First-principles data

gas-phase dissociative ionization e⁻ + B(allyl)Me2 → BMe2 + allyl⁺ + 2 e⁻; ωB97M-V//ωB97X-D3(BJ) (remark: not checked against measurements); thermochemical threshold energy at 0 K: 11.80 eV
the gas-phase dissociative electron attachment e⁻ + SbH2(vinyl) → SbH(vinyl)⁻ + H; PBE0-D3(BJ)//ωB97X-D3(BJ) (remark: not checked against measurements); thermochemical threshold energy at 0 K: 1.34 eV
gas-phase dissociative electron attachment e⁻ + Ru(allyl)(cod) → Ru(cod) + allyl⁻, cod: 1,5-cyclooctadiene; B2GP-PLYP-D3(BJ)//ωB97X-D3(BJ) (remark: not checked against measurements); thermochemical threshold energy at 0 K: 2.30 eV
gas-phase dissociative electron attachment e⁻ + GaMe2(StBu) → GaMe2 + StBu⁻; r²SCAN-D4//ωB97X-D3(BJ) (remark: not checked against measurements); thermochemical threshold energy at 0 K: 1.56 eV